Simulation summary

GGA-PBEsol predicts that BaCuSbSr (F-43m) has a median energy of the optical transitions of 0.750 eV.
GGA-PBEsol predicts that InPt2SbTi2 (I-42d) has a median energy of the optical transitions of 2.332 eV.
HSE06 hybrid DFT gives Ca2Pb4SSe3Te2 (Pmmm) a median energy of the optical transitions of 3.801 eV and an energy of mixing from Ca2Pb4Te3Se3 and Ca2Pb4Se3S3 in the Pmmm structure of 3.894 meV/atom.
HSE12s gives AlB4P3Sb2 (R3m) a median energy of the optical transitions of 5.582 eV.
HSE06+BSE gives SrY2F8 (C2/m) a median energy of the optical transitions of 11.04 eV.
r²SCAN0 predicts that CaMgO16P4Sn2 (C2/m) has a median energy of the optical transitions of 15.18 eV.
GGA-PBEsol predicts that Ag6AsO8P (R3) has a median energy of the optical transitions of 5.741 eV, an energy of mixing from Ag3PO4 and Ag3AsO4 in the R3c structure of 2.247 meV/atom and a hole mass (harmonic mean over directions) of 2.646 m_e.
GGA-PBEsol gives FeAl3 (P42/mnm) a median energy of the optical transitions of 2.608 eV.
rSCAN predicts that β-MoSi2 (P6_222) has a median energy of the optical transitions of 3.238 eV.
GGA-PBEsol gives GaLuO3 (R-3c) a median energy of the optical transitions of 8.640 eV.
r2SCAN meta-GGA gives Cs3K4S4Tl (Pm) a median energy of the optical transitions of 5.637 eV.
r2SCAN meta-GGA predicts that O6Ta2Zn (C2) has a median energy of the optical transitions of 8.574 eV.